DFT results

We ran DFT (PBEsol) on Mg2RhAl3 (space group R-3m) (at 10 GPa) and found that its bulk modulus B is 138 GPa.
We ran HISS+SOC on intermetallic Au4Sn (space group I4/m) and found that its DOS near E_F (about ±0.2 eV) is 0.222 states/eV per atom.
When Hf3Se7Sn2Te3 (space group P3m1) is calculated with HSE06+D3(BJ) (remark: doubtful: it includes the strain energy of another functional's geometry), the formation enthalpy is -0.9 eV atom⁻¹.
We ran AM05 on SrBi2TiO6 (strontium bismuth titanium oxide) (space group R3) and found that its hole conductivity effective mass (directional harmonic mean) is 2.840 m_0.